Calculated properties

Q: What does optB88-vdW//rev-vdW-DF2 give for SiHCl3 adsorbed on Si-terminated IrSi(011) (axes b < a < c) precovered with 7.6 Si per nm² (1.57 nm² cell) (remark: the same calculation in rev-vdW-DF2 missed its lab check on clean surfaces)?
A: The ΔE_ads (negative for stable adsorption) is -0.54 eV and the adsorption energy penalty vs. the clean surface (positive = weaker binding) is 0.00 eV.

Task: estimate the ωB97M-V/SMD//B3LYP-D4 result for the third transition state in the aqueous cleavage of the Si-O bond of Si(CH3)2(OH)-OSiH3 (a cluster model of a low-k organosilicate) by H2PO4⁻ (3 further explicit waters, etchant at 1 mol/L, associative path; at this point: Si-O breaks).
Answer: Si-O Wiberg bond order (bond to the leaving group) 0.13, charge of the central Si in Knizia's intrinsic atomic orbital scheme 1.67 e and intrinsic atomic orbital (IAO) charge of the departing oxygen -1.04 e

Task: estimate the HSE06 on r2SCAN geometries result for an O atom (bonded to 3 Ga; 2.87 Å from the defect) at interstitial H (charge -1; as a hydroxyl; nearest metals Ga at 2.4 Å, Ga at 2.5 Å, Ga at 2.7 Å, Ga at 2.7 Å and Ga at 2.8 Å) in Ga2O3 in the amorphous phase (remark: such values missed their lab check; a learned potential made the glass; metals trap two of the electrons).
Answer: ¹⁷O QCC (C_Q) 4.07 MHz

Q: What does LAK on r2SCAN geometries give for a Ga atom (bonded to 4 O; 3.56 Å from the defect) at an O vacancy holding one H (charge -1; as H on metal; the missing O was bonded to 3 Ga; nearest metals Ga at 1.7 Å, Ga at 1.7 Å, Ga at 1.7 Å, Ga at 3.5 Å and Ga at 3.7 Å) in amorphous In-Ga-Zn oxide (In:Ga:Zn = 1:4:1) (remark: such values missed their lab check; a learned potential made the glass; metals trap two of the electrons, and in HSE06 such forms are almost never as stable as charge +1)?
A: The nuclear quadrupole coupling constant C_Q of ⁷¹Ga is -16.4 MHz.

Q: What does RPBE on rescaled r2SCAN geometries give for O migration by the interstitial mechanism in ZrN [Fm-3m] (remark: not checked against measurements)?
A: The classical energy barrier to three-dimensional migration (no ZPE) is 2.15 eV and the 3D diffusion barrier with r2SCAN zero-point correction is 2.11 eV.

Q: What does transition-state theory on RPBE//r2SCAN+rVV10 give for the reaction O-SiH2(NEt2)* + NH3 → O-SiH(NH2)(NEt2)* + H2 (co-reactant's ligand exchange; following O-H* + SiH2(NEt2)2 → O-SiH2(NEt2)* + HNEt2; the grafted Si is bonded to one O of the surface) on α-cristobalite SiO2(101) with a single-silanol surface concentration of 4.9 × 10¹⁴ cm⁻² (calculated in a cell of 1.63 square nanometers) (remark: r2SCAN+rVV10 missed its lab check on barriers; a higher saddle may lie on the way)?
A: The lg(k/s⁻¹) for passage over the barrier from the adsorbed state at 300 °C is -0.9 and the lg(k/s⁻¹) for passage over the barrier from the adsorbed state at 400 °C is 0.9.

Q: What does binary-encounter-Bethe (BEB) theory on G0W0 levels//ωB97X-D3(BJ) give for gaseous Ru(CO)3(CNMe) (name: tricarbonyl(methyl isocyanide)ruthenium) (remark: not checked against measurements)?
A: The total ionization cross section at an incident electron energy of 50 eV is 21.2 Å², the total ionization cross section at an incident electron energy of 70 eV is 22.8 Å², the total ionization cross section at an incident electron energy of 100 eV is 22.7 Å², the total ionization cross section at an incident electron energy of 200 eV is 18.8 Å², the total ionization cross section at an incident electron energy of 500 eV is 11.4 Å² and the total ionization cross section at an incident electron energy of 1000 eV is 7.00 Å².

Task: estimate the r2SCAN-D4//ωB97X-D3(BJ) result for the gas-phase protolysis Rh(C2H4)2(acac) + HBr → Rh(C2H4)2Br + Hacac (Hacac: acetylacetone (enol), acac: acetylacetonate) (remark: the same calculation in ωB97M-V missed its lab check on activation energies; the saddle lies below the separated products).
Answer: ΔH‡(298 K) relative to separated reactants on the singlet surface 5.3 kJ mol⁻¹

Q: What does HSE06-D3(BJ)//r2SCAN+rVV10 give for the etch step *SnBr + HBr(g) → *SnBr-Br + H (on 1 O) (HBr splitting its H-Br bond; once the site has reacted with 1 HBr) on bare rutile SnO2(110) slab (computational cell spanning 1.29 nm² in the surface plane) (remark: not checked against measurements; a higher saddle may lie on the way; sensitive to the slab's thickness; the saddle covers only a later part of the step)?
A: The energy barrier from the adsorbed reactants to the transition state is 0.27 eV, the ΔE‡ measured from the separated reactants is -0.18 eV and the ΔE‡_overall (maximum of Ej − Ei with state j after state i) is 0.27 eV.

Q: What does RPBE//rev-vdW-DF2 give for an adlayer of OH on Ir(100) (1.19 nm² cell) (remark: lies above a mixture of thinner and denser layers in rev-vdW-DF2)?
A: The mean formation energy per adsorbate at 3.4 per nm², against H2O(g) and H2(g) is 0.01 eV, the mean formation energy per adsorbate at 8.4 per nm², against H2O(g) and H2(g) is 0.13 eV and the mean formation energy per adsorbate at 10.1 per nm², against H2O(g) and H2(g) is 0.22 eV.

Q: What does DFT-HSE06 give for a normal Si-O bond in the near-interface region of SiO2 on the polar faces of 4H-SiC (interface model 3) (0.2 Å into the amorphous SiO2 from interface 1, the Si face, (0001), of 4H-SiC against SiO2, total charge 0, reaction: Si-O + HF → Si-F + H-O) (remark: one path at one site in one model; not checked against measurements)?
A: The relative energy of the initial state (zero: separated neutral site and HF gas molecule) is 0.03 eV, the relative energy of the transition state (zero: separated neutral site and HF gas molecule) is 0.82 eV and the final-state energy relative to the isolated neutral site and gas-phase HF is -0.79 eV.

Q: What does CCSD(T)//ωB97X-D3(BJ) give for the gas-phase dissociative ionization e⁻ + TaCl3(OMe) → TaCl2(OMe) + Cl⁺ + 2 e⁻ (remark: not checked against measurements)?
A: The thermochemical threshold Eth(0 K) is 17.08 eV.

Q: What does LAK on r2SCAN geometries give for a Ga atom (bonded to 4 O; 3.79 Å from the defect) at an O vacancy holding two H (charge +2; as one H on metal and a hydroxyl; the missing O was bonded to 1 Ga and 3 Zn; nearest metals Ga at 1.7 Å, Zn at 2.1 Å, Zn at 2.1 Å, Zn at 2.3 Å and Zn at 3.4 Å) in amorphous Ga-Zn mixed oxide with a molar Ga-to-Zn ratio of 1:5 (remark: such values missed their lab check; a learned potential made the glass)?
A: The nuclear quadrupole coupling constant C_Q of ⁷¹Ga is 16.3 MHz.

Task: estimate the r2SCAN on HSE06 geometries result for a complex of a C-for-O substitution and a Ga-for-Hf substitution (CO–GaHf) in Hf1 O4 Zr1 [#7] (polar orthorhombic phase, Hf and Zr in alternate (001) planes, charge 0, spin 1/2, on the O site with 2 Hf and 1 Zr at a mean 2.11 Å, about C1 symmetry, nucleus: Hf with 7 O at 2.09 to 2.29 Å, 3.06 Å from the atom with the most spin) (remark: this charge is never the stable one).
Answer: local spin population from Voronoi analysis 0.008 electrons

Q: What does optB88-vdW//rev-vdW-DF2 give for cleavage of SiH3CH3* into SiH2CH3* + H* on a NiSi2(111) slab terminated by Si and pre-covered by 1.7 PF3 per nm² (1.15 nm² of surface per periodic cell) (remark: the same calculation in rev-vdW-DF2 missed its lab check on clean surfaces' barriers; an adsorbed state may be short-lived)?
A: The Ea,rev (from separately adsorbed products) is 1.69 eV.

Q: What does rev-vdW-DF2 give for the band of the rock of CH3 bonded to Al (mixed with the rock of CH3 bonded to Al and Mo; the higher in wavenumber of 2 such; one mode per cell) at the reacting site after the step AlHMe2 → AlMe2* + H* on bare Mo(110) (1.1 nm² cell) (remark: not checked against measurements; the product may have lower forms)?
A: The IIR per cell (E ⊥ surface) is 12 km/mol.

Task: estimate the DFT-r2SCAN result for an O atom (bonded to 1 Ga and 2 Zn at 1.82 to 1.96 Å) (the lower in coupling of 2 such) in amorphous Ga-Zn mixed oxide with a molar Ga-to-Zn ratio of 1:2 (quenched sample no. 5, free of defects) (remark: such values missed their lab check; a learned potential made the glass).
Answer: ¹⁷O QCC (C_Q) 4.81 MHz and EFG asymmetry parameter η 0.61

Task: estimate the HSE06 on r2SCAN+rVV10 geometries result for antipolar o-HfO2 (Pbca) with 6.25% Lu cation substitution compensated by 1.56% vacancies on the O sublattice (polar-phase (001) in-plane lattice, ε∥ = 0%, this phase in its lowest-energy epitaxial orientation, single quasirandom Hf30Lu2O63 supercell) (remark: not checked against measurements).
Answer: computed band gap (counting any defect levels) 5.05 eV

Q: What does RPBE on r2SCAN+rVV10 geometries give for a metal-ferroelectric-metal stack of (111)-oriented Pca2_1 HfO2 and V(111) electrodes at zero bias (6 cation layers thick, bcc V strained to match the film, single domain with abrupt interfaces, polarization relative to cubic fluorite) (remark: the same calculation in HSE06 missed its lab check; an electrode reconstructed)?
A: The n-type SBH (polarization away from the interface) is 1.18 eV, the electron barrier height for polarization directed toward the interface is 1.34 eV, the hole Schottky barrier height with polarization pointing away from the interface is 3.36 eV and the Φp (P pointing toward the interface) is 3.20 eV.

Task: estimate the HSE06 on r2SCAN+rVV10 geometries result for O-doped wurtzite Al0.75Sc0.25N with O on 6.25% of anion sites and charge-compensating vacancies on 2.08% of cation sites ((0001)-oriented film at +2% biaxial strain, single Al35Sc12N45O3 special quasirandom structure, lowest unconstrained polarization-switching path found for 48 formula units) (remark: not checked against measurements).
Answer: ΔEsw (switching barrier) 57.9 meV per formula unit

Task: estimate the rev-vdW-DF2 result for the band of the umbrella of CH3 bonded to Al and Hf (one mode per cell) at the reacting site after the step O-H* + AlMe3 → O-AlMe2* + CH4 on hydroxylated m-HfO2(-111) (2.3 terminal OH and 2.3 μ-OH per nm²) (cell covering 1.3 square nanometres) (remark: not checked against measurements; the product may have lower forms).
Answer: IIR per cell (E ⊥ surface) 1.7 km/mol

Task: estimate the harmonic transition-state theory on optB88-vdW//rev-vdW-DF2 result for the surface reaction ZrBr4* + SiI3* → ZrBr3* + SiBrI3* on an Si-terminated (021) slab of ZrSi2 (axes c < a < b) (remark: the same calculation in rev-vdW-DF2 missed its lab check on barriers; only an estimate, as no saddle converged).
Answer: common logarithm of the rate constant of the forward reaction in s⁻¹ per site, at 200 °C and unit coverages 4.9, common logarithm of the rate constant of the forward reaction in s⁻¹ per site, at 300 °C and unit coverages 6.5 and common logarithm of the rate constant of the forward reaction in s⁻¹ per site, at 400 °C and unit coverages 7.7

Task: estimate the HSE06 + transition-state theory with a kT/h prefactor result for a Si dangling bond (backed by two Si and one O) near the interface of HfO2 on Si(001) (0.4 Å into the Si from interface 1, the upper (001) face of Si against HfO2, total charge -1, reaction: Si-H → H in one of that atom's back bonds) (remark: one path at one site in one model; a carrier stays in the bands, so the reacting atoms have another charge; this method missed its lab check).
Answer: order of magnitude, log10(k/s⁻¹), of the forward rate with zero-point vibrational energy correction at 125 °C -11.1 and order of magnitude, log10(k/s⁻¹), of the forward rate with zero-point vibrational energy correction at 400 °C -1.0

Q: What does DD-r2SCAN give for a complex of a S-for-N substitution and the Ga vacancy (SN–VGa) in wurtzite GaN [#186] (M_tot = 2 μ_B at q = 0, M_tot = 1 μ_B at q = -1) (remark: such values missed their lab check)?
A: The PL FWHM (0 K, electron capture, initial charge 0) is 0.43 eV and the emission bandwidth at 0 K for hole capture by a center of charge -1 is 0.41 eV.